{"compound": "α-cristobalite SiO2(101) surface with 4.9 single silanol groups/nm²", "system": "reaction O-SiHMe2* + NH3 → O-SiMe2(NH2)* + H2 (co-reactant's ligand exchange; following O-H* + SiH2Me2 → O-SiHMe2* + H2; the grafted Si is bonded to one O of the surface), slab area 1.63 nm² per cell", "method": "r2SCAN+rVV10", "saddle-point distance R(Si···N) of the bond formed in the reaction [angstrom]": 1.88, "saddle-point distance R(H···O) of the bond formed in the reaction [angstrom]": 1.72, "H–H separation in the transition state (bond formed in the reaction) [angstrom]": 1.11, "TS bond length of the scissile N-H bond [angstrom]": 1.05, "TS bond length of the scissile O-H bond [angstrom]": 1.12, "TS bond length of the scissile Si-H bond [angstrom]": 2.03}